A15 Nb<sub>3</sub>Te was studied in DFT-r2SCAN, where its net spin moment equals 0.00 μB/atom.